Simulation summary

compound	space group	theory	result
BiTi2Zr	#63	r2SCAN meta-GGA	largest local moment 1.10 μ_B; μ_0M 0.00 T; magnitude of the spin polarization at the Fermi level 0.00 %; energy by which FM order is favored over the best competing order -62 meV per magnetic atom
V2Te2O9	#43	r2SCAN meta-GGA	elastic shear modulus 27 GPa; elastic modulus (E) 66 GPa
(100) BaS2C2N2 surface	#15	r2SCAN meta-GGA	electron affinity at the semilocal level 2.46 eV; ionization energy (IE) calculated with a semilocal XC functional 6.84 eV
Bi2PdCs2	#63	HSE06 hybrid DFT	calculated electronic band gap 1.02 eV
Cs8Mg3Hg(SeO4)8·24H2O	P-1	HSE06 hybrid DFT	calculated electronic band gap 5.52 eV
Al16Sb15AsO48	#146	optB86b-vdW	formation energy -2.31 eV atom⁻¹
FeCuO3	#148	HSE06 hybrid DFT	magnetic moment per atom 0.60 μB per atom
(101) Cu4KSe3 surface	#123	r2SCAN meta-GGA	specific surface energy 0.29 J/m2